Simulation summary

- HO2Ta in P4/mmm, No. 123, on the lattice of TaO2F: revPBE (remark: doubtful) electron effective mass m* 0.56 m₀
- As3Ga2In in Imm2, No. 44: GFN1-xTB (tight binding) volume 24.4 Å3/atom
- zinc-blende GeSi: PET-OMat-S (machine-learned potential) isotropic shear modulus μ (Hill approximation) 53.24 GPa, Hill-averaged Young's modulus 128.3 GPa, single-crystal elastic constant C11 125.0 GPa, single-crystal elastic constant C12 46.09 GPa, single-crystal elastic constant C44 65.08 GPa, isotropic Poisson ratio (VRH) 0.205
- CuGe2O5Sn in P3m1, No. 156, +0.5% biaxial strain in the (0001) plane: rev-vdW-DF2 cell length a 3.190 Å, lattice parameter c 15.13 Å, mass density 5.076 g cm⁻³, mean nearest-neighbour distance 2.026 Å, shortest bond length from O to its first coordination sphere 1.842 Å, distance from O to its farthest first-shell neighbor 2.120 Å
- Al2As2BiGa in P3m1, No. 156: LDA K0 61 GPa
- S3Se5Ti3W in Pm, No. 6: LDA density of states N(E) averaged over approximately EF ± 0.4 eV 0.506 states/eV per atom
- EuPtY in Pnma, No. 62: PBE+U volume 27.8 Å3/atom
- Ga2SSe, 2D sheet: LDA average in-plane Young's modulus of the sheet 81.25 N/m